gas-phase dissociative electron attachment e⁻ + SeCl(OtBu) → Se(OtBu)⁻ + Cl
functional: PBE0-D3(BJ)//ωB97X-D3(BJ)
remark: not checked against measurements
thermochemical threshold energy at 0 K: 0.96 eV